Computed values

RPBE gives a neutral Sn-on-Ge antisite (next to 1 Si and 3 Sn) in ordered Sn0.5Ge0.25Si0.25 (P3m1) (32-atom simulation cell) a density of electronic states g(E) within roughly 0.4 eV on either side of the Fermi level of 0.135 states/eV per atom.
PBEsol gives a neutral Si-on-Pb antisite (next to 1 Si) in a sheet of Pb3SiC2 (24-atom simulation cell) a density of electronic states g(E) within roughly 0.4 eV on either side of the Fermi level of 0.326 states/eV per atom.
PBEsol gives PdPt3 (Pm-3m) (remark: doubtful) a density of electronic states g(E) within roughly 0.4 eV on either side of the Fermi level of 1.490 states/eV per atom.
LDA gives Pd5In3 (Pbam) a density of electronic states g(E) within roughly 0.4 eV on either side of the Fermi level of 0.344 states/eV per atom.